Computed values

Calculations on Si$_{2}$Sb$_{2}$Te$_{3}$Se$_{3}$ (P1, no. 1) with r2SCAN (remark: doubtful: it includes the strain energy of another functional's geometry) yield a mixing energy relative to SiSbTe$_{3}$ and SiSbSe$_{3}$ in the R-3 structure of 4.188 meV/atom.